First-principles data

orthorhombic La$_5$Ni$_2$In$_4$ (Pbam) by r²SCAN → theoretical band gap 0.0 eV
Cs3US4 (No. 13) by HSE06 → theoretical band gap 2.5 eV